At the HSE06 level, MoWIrNi (Fmmm) shows a bulk modulus B of 317 GPa. According to MACE-MPA-0 (machine-learned potential), Co3Zn (P-6m2) has an average volume per atom of 12 Å³ per atom.